[r²SCAN+rVV10] glassy Ta2O5, reaction Ta-O + HF → Ta-F + H-O of one molecule with one Ta-O bond, at one typical 1.84 Å bond of the attacked TaO6 unit, leaving O shared by 2 Ta with a bond angle of 145°, product-state values (remark: a learned potential made the glass; other bonds change too; the attacked bond doesn't fully break): Bader charge of the attacked Ta = 3.01 e, Bader charge of the leaving O = -1.27 e, Bader charge of the molecule's F = -0.70 e, Bader charge of the transferred H = 0.66 e